Simulation summary

A (11-20)-oriented film of LiCeCu2P2 (about 8 Å thick, with La for the outermost Ce) was studied in GGA-PBEsol, where its magnetic moment equals 0.07 μB per atom. Within r²SCAN, Mg2Cd3Se5 (I-4m2) is found to have an a of 4.291 Å and a c-axis lattice parameter of 30.17 Å.